Computed values

Compound	Symmetry	Case	Theory	Remark	Result
Hg1 S2 Zn1	P3m1	-	DFT (PBE)	-	volume 23.6 Å³ per atom
delta-Al3Ni2	P-3m1	uniaxial ε_[0001] = +3%, ε⊥ = 0	PW91	doubtful	energy relative to the unstrained cell 10.53 meV/atom
MgZn2O3	I4/mmm	-	DFT (PBEsol)	without LO-TO splitting	top optical phonon 513 cm⁻¹
Al2 As3 B1	P3m1	-	hybrid DFT (HSE06)	-	theoretical band gap 1.12 eV